| formula | space group | case | experiment | functional | result |
|---|---|---|---|---|---|
| cubic RuTe₂ | - | external pressure of 6 GPa | RuTe2 (pyrite, Pa-3) at ambient pressure: a = 6.391 Å, density = 9.066 g/cm³ | DFT (r2SCAN) | unit cell dimension a 6.347 angstrom; density ρ 9.257 g cm⁻³; nearest-neighbor distance averaged over all atoms 2.627 angstrom; Te-site bond length averaged over the 4 nearest neighbours 2.669 angstrom |
| rock-salt HfN | - | external pressure of 1.5 GPa | HfN (NaCl type, Fm-3m) at ambient pressure: a = 4.5 Å, density = 13.8 g/cm³ (X-ray density) | DFT-PBE | unit cell dimension a 4.535 angstrom; density ρ 13.71 g cm⁻³; nearest-neighbor distance averaged over all atoms 2.268 angstrom; min. N–1NN distance 2.268 angstrom; d_max from N to its first coordination shell 2.268 angstrom; volume strain ε_V -0.555 % |
| intermetallic CoAuCu₂Sn₄ | P2/m | -1% (001) biaxial strain | - | DFT-PBEsol | unit cell dimension a 5.124 angstrom; length of lattice vector b 4.048 angstrom; c-axis length 7.172 angstrom; density ρ 9.574 g cm⁻³; nearest-neighbor distance averaged over all atoms 2.592 angstrom; min. Au–1NN distance 2.562 angstrom |
| lanthanum zinc titanium oxide (La₂ZnTiO₆) | R3̄ | -1% (0001) biaxial strain | - | DFT-PBEsol | unit cell dimension a 5.550 angstrom; c-axis length 13.45 angstrom; density ρ 6.762 g cm⁻³; nearest-neighbor distance averaged over all atoms 2.036 angstrom; min. Zn–1NN distance 2.059 angstrom; d_max from Zn to its first coordination shell 2.059 angstrom |
| zinc iron nickel oxide (ZnFeNiO₄) | Imma | - | - | DFT-PBE | unit cell dimension a 5.804 angstrom; length of lattice vector b 5.826 angstrom; c-axis length 8.362 angstrom; density ρ 5.730 g cm⁻³; nearest-neighbor distance averaged over all atoms 1.924 angstrom |
| SnGeSe₂ | Pmc2₁ | uniaxial strain ∥ [100]: -1.5% | - | rVV10 | unit cell dimension a 4.020 angstrom; length of lattice vector b 4.638 angstrom; c-axis length 11.53 angstrom; density ρ 5.397 g cm⁻³; nearest-neighbor distance averaged over all atoms 2.659 angstrom; min. Se–1NN distance 2.592 angstrom |
| W₃NbS₄Se₄ | Pm | uniaxial strain ∥ [010]: -0.75% | - | r2SCAN+D3(BJ) | unit cell dimension a 5.673 angstrom; length of lattice vector b 3.251 angstrom; c-axis length 12.67 angstrom; density ρ 7.735 g cm⁻³; nearest-neighbor distance averaged over all atoms 2.450 angstrom; min. Nb–1NN distance 2.429 angstrom |
| Co8SiGe3 | P-6m2 | - | - | DFT-PBE | unit cell dimension a 3.970 angstrom; c-axis length 9.978 angstrom; density ρ 8.745 g cm⁻³; nearest-neighbor distance averaged over all atoms 2.348 angstrom |
| intermetallic MnFePtNi | P4mm | -1.6% (110) biaxial strain | - | DFT-PBEsol | unit cell dimension a 2.688 angstrom; c-axis length 6.873 angstrom; density ρ 12.20 g cm⁻³; nearest-neighbor distance averaged over all atoms 2.485 angstrom; min. Ni–1NN distance 2.434 angstrom; d_max from Ni to its first coordination shell 2.688 angstrom |
| chalcopyrite InCuSe₂ | - | - | a = 5.785, c = 11.56 Å (chalcopyrite, 298 K), density = 5.75 g/cm³ | DFT-PBE | unit cell dimension a 5.860 angstrom; c-axis length 11.79 angstrom; density ρ 5.515 g cm⁻³; nearest-neighbor distance averaged over all atoms 2.494 angstrom; min. Se–1NN distance 2.441 angstrom; d_max from Se to its first coordination shell 2.653 angstrom |
| Mo2VReS8 | Pmm2 | - | - | PBE+D3(BJ) | unit cell dimension a 3.146 angstrom; length of lattice vector b 11.62 angstrom; c-axis length 5.441 angstrom; density ρ 5.721 g cm⁻³; nearest-neighbor distance averaged over all atoms 2.367 angstrom; min. S–1NN distance 2.338 angstrom |
| HgZn2S3 | P3m1 | -1% biaxial strain in the (0001) plane | - | DFT (r2SCAN) | unit cell dimension a 3.869 angstrom; c-axis length 19.72 angstrom; density ρ 5.553 g cm⁻³; nearest-neighbor distance averaged over all atoms 2.370 angstrom; min. S–1NN distance 2.313 angstrom; d_max from S to its first coordination shell 2.528 angstrom |